First-principles data

SiC (No. 186), interstitial H atom at the (4,4) 4SSF on (0001), 4H crystal, Zhdanov numbers ordered toward the Si face, Q = +1, vs. the same defect at its minimum-energy bulk position on the energetically favored side of the polar fault by HSE06 on r²SCAN geometries (VASP) (remark: not checked against measurements; a relaxation didn't converge; uncertain by about 0.01 eV from the potential step across the fault) → relative energy of the site coordinated by 1 C, 0.8 Å from the fault centre towards the cation-terminated face 0.139 eV, relative energy of the site coordinated by 1 C, 4.7 Å from the fault centre towards the anion-terminated face 0.074 eV
bare Ru(0001), HfCl4 adsorbed on a full inhibitor layer of 1-hexyne (bound by BuCCH → C6H9* + ½ H2; 6.3 per nm²), 1.57 nm² cell by r²SCAN+rVV10 → d(Hf_mol···H_inh), shortest 2.75 Å, Hf height of the precursor above the pristine layer's top heavy atom 3.4 Å, net Bader charge of the adsorbed molecule 0.00 e
α-Al2O3(0001) slab with a fluorinated surface holding 10.2 F per nm², reaction Al* + F* + SiI4(g) → AlI* + SiFI3(g) at a top Al atom (originally bonded to 3 F and 3 O), rebuilt surface, 1.37 nm² simulation cell by HSE06-D3(BJ)//r²SCAN+rVV10 (remark: not checked against measurements; the starting site has a lower form; the surface has many rebuilt forms, and lower ones may exist) → energy of reaction for ligand uptake -0.37 eV
amorphous phase of In-Ga-Zn-O with 2:1:3 cation stoichiometry, O atom (of a hydroxyl; neighbours Zn at 2.16 Å (which has 6 O), In at 2.19 Å (5 O), Zn at 2.28 Å (5 O); H at 0.974 Å; 0.97 Å from the defect) at interstitial H (charge -1; as a hydroxyl; nearest metals Zn at 2.5 Å, Zn at 2.5 Å, Zn at 2.6 Å, In at 2.7 Å and In at 2.7 Å) by r2SCAN (remark: such values missed their lab check; a learned potential made the glass; metals trap two of the electrons, and in HSE06 such forms are almost never as stable as charge +1; includes a lasting rearrangement of the glass) → ¹⁷O quadrupolar coupling constant C_Q -5.82 MHz, EFG asymmetry parameter η 0.56